First-principles data

Crystal & Symmetry & Theory & Result \\
\hline
monoclinic V₂OF₈ & P2/c, monoclinic & HSE06 & calculated direct gap Eg^dir 4.06 eV; calculated fundamental gap including spin–orbit effects 4.04 eV \\
tetragonal CuInV₄S₈ & I-4m2, tetragonal & r2SCAN & calculated direct gap Eg^dir 0.63 eV \\
monoclinic Cs₄ThMo₄O₁₆ & P2/c, monoclinic & HSE06 & calculated direct gap Eg^dir 5.15 eV; calculated fundamental gap including spin–orbit effects 5.14 eV; calculated lowest direct energy gap with spin–orbit effects 5.14 eV \\
monoclinic Li₂LaYTe₄ & P2/m, monoclinic & HSE06 & calculated direct gap Eg^dir 1.56 eV; calculated fundamental gap including spin–orbit effects 1.30 eV; calculated lowest direct energy gap with spin–orbit effects 1.31 eV \\
Cs3PbMn2Cl9 & P-3m1 & HSE06 & calculated direct gap Eg^dir 4.65 eV; calculated fundamental gap including spin–orbit effects 3.76 eV \\
Li2MgN2H2 & Pbcn & HSE06 & calculated direct gap Eg^dir 3.78 eV; calculated fundamental gap including spin–orbit effects 3.78 eV \\
monoclinic Na₂InCrSe₄ & P2/m, monoclinic & HSE06 & calculated direct gap Eg^dir 1.94 eV \\
trigonal KTl₃Be₂F₈ & P-3m1, trigonal & HSE06 & calculated direct gap Eg^dir 5.72 eV; calculated fundamental gap including spin–orbit effects 5.46 eV; calculated lowest direct energy gap with spin–orbit effects 5.52 eV \\